Calculated properties

According to r2SCAN on HSE06 geometries, Co on the Si site (CoSi) in sinoite (Si₂N₂O) (charge 0, spin 5/2, about C1 symmetry, nucleus: N with 2 Si at 1.71 to 1.72 Å and 1 Co at 1.84 Å, 1.84 Å from the atom with the most spin) (remark: the sign means little, as η is near 1) has a ¹⁴N NQCC of 0.25 MHz.
According to a collision-limit estimate on CCSD(T)//PBE0-D3(BJ), the gas-phase reaction Cu(triaz) → Cu + triaz (triaz: 1,3-diisopropyltriazenido) (remark: not checked against measurements; the program warned about an electronic state) has an upper limit of log10 k∞ (k∞ in s⁻¹) at 200 °C of -14.8, an upper limit of log10 k∞ (k∞ in s⁻¹) at 300 °C of -9.2 and an upper limit of log10 k∞ (k∞ in s⁻¹) at 400 °C of -5.3.
At the r2SCAN level, Mn on the W site (MnW) in WO₃ (#14) (remark: this charge state isn't settled) shows a manganese Bader net charge at a total defect charge of +1 of 2.02 e.
According to r2SCAN, the recoil ejection of SiCl from the surface of p(2×2)-reconstructed Si(100) slab (initially adsorbate-free, tilted dimers) with HCl added at an areal density of 1.7 nm⁻² (whole SiCl group kicked along the outward surface normal, 3 Si–Si bonds to the surface, group's Si atom 1.94 Å below the topmost atom, 1.18 nm² cell, 0 K) has a mean silicon-silicon bond length to the surface before the kick of 2.38 Å, a d(Si-Cl) within the group, prior to the kick of 2.07 Å and an initial net Bader charge of the group of -0.08 e.
According to r2SCAN+rVV10, the reaction Ge-Ge + NH3 → Ge-NH2 + H-Ge of one molecule with one Ge-Ge bond in non-crystalline GeSe (at one 2.5 Å bond picked for a low transition state, with the attacked Ge bonded to 4 Ge, and the leaving Ge to 3 Se and 1 Ge at angles of 92°, 93° and 148° to the bond) (remark: barely checked against measurements; a learned potential made the glass; probably about 0.2 eV too low, to judge by coupled cluster on molecules; a higher saddle may lie on the way) has a reaction barrier measured from the free molecule and the empty glass of 1.36 eV and an energy barrier relative to the most stable pre-reaction complex at the bond of 0.87 eV.
At the r2SCAN level, O-vacancy defect near the interface of an amorphous La₂O₃ film on amorphous SiO₂ (4.0 Å into the amorphous La₂O₃ from interface 2, site bonded to 4 La, EF at the VBM of amorphous La₂O₃, vs. O₂ molecules) (remark: one site in one model; not checked against measurements) shows a formation energy for a defect charge of 0 of 6.71 eV and a formation energy for a defect charge of -1 of 10.23 eV.
According to RPBE-D3//r2SCAN+rVV10, Ru(EtCp)2 adsorbed on amorphous HfO2 with 6.7 F per nm² (coverage 0.84 per nm², intact) (remark: not checked against measurements; one small patch, and a learned potential made the glass; the surface is metastable, as it has a lower form) has an Ead (negative values indicate attraction to the surface) of -1.23 eV.
At the HSE06 on r2SCAN geometries level, a Ga atom (bonded to 4 O at 1.83 to 1.90 Å) in amorphous In-Ga-Zn oxide (In:Ga:Zn = 1:2:1) (defect-free, quenched sample 6) (remark: such values missed their lab check; a learned potential made the glass) shows a NQCC C_Q for Ga-71 of 15.0 MHz.
At the LAK with a full core hole on r2SCAN geometries level, an O atom (neighbours Zn at 2.01 Å (which has 4 O), Zn at 2.01 Å (4 O), Zn at 2.02 Å (4 O), Zn at 2.06 Å (4 O)) in amorphous Ga-Zn mixed oxide with a molar Ga-to-Zn ratio of 1:5 (defect-free, melt-quenched sample 4, broadened by 1 eV, energy scale aligned to the experimental peak of ZnO) (remark: such values missed their lab check; a learned potential made the glass) shows an oxygen K-edge photoabsorption onset (defined by σ reaching 0.25 Mb) of 531.96 eV, a center of mass of the O K-edge XAS spectrum between 528 and 548 eV of 538.17 eV, an O K-edge NEXAFS peak position (1st of 2) of 534.3 eV and an O K-edge absorption peak energy (2nd of 2 peaks) of 544.3 eV.
According to r2SCAN+rVV10, the reaction Si-O + H2S → Si-SH + H-O of one molecule with one Si-O bond in non-crystalline HfSiO₄ (at a typical Si–O–Si linkage of 138°, breaking bond 1.62 Å, target Si bonded to 4 O, leaving O to 2 Si) (remark: a learned potential made the glass; other bonds change too) has a ΔZPE of reaction (vs. free molecule + bare glass) of 0.16 eV.
According to r2SCAN+rVV10, a free-standing (112) film of 8 cation layers cut from tetragonal (P42/nmc) Hf0.5Zr0.5O2 (indexed on a 3.6 × 3.6 × 5.2 Å cell, Hf and Zr in alternate planes, with 1 NH3 taken up on each face per 37 Å² cell) (remark: not checked against measurements; it may have no barrier to the lower form; sensitive to the arrangement of H; only metastable) has a mean Bader charge of the cations in cation layer 7 from the higher-vacuum-level face of 2.66 e and a mean Bader charge of the cations in cation layer 8 from the higher-vacuum-level face of 2.63 e.
At the transition-state theory on HSE06-D3(BJ)//r2SCAN+rVV10 level, the reaction O-H* + InMe3 → O-InMe2* + CH4 (first ligand exchange) on AlN(101̄0) with OH on every surface Al and H on every surface N, one per atom (0.93 nm² supercell) (remark: r2SCAN+rVV10 missed its lab check on barriers) shows a log10 of the reaction rate per free site in s⁻¹ from the gas at 1 Torr and 200 °C of 3.5, a log10 of the reaction rate per free site in s⁻¹ from the gas at 1 Torr and 300 °C of 2.8, a log10 of the reaction rate per free site in s⁻¹ from the gas at 1 Torr and 400 °C of 2.3, a log10 k_ads→TS (k in s⁻¹) at 100 °C of 5.2, a log10 k_ads→TS (k in s⁻¹) at 200 °C of 6.9 and a log10 k_ads→TS (k in s⁻¹) at 300 °C of 7.9.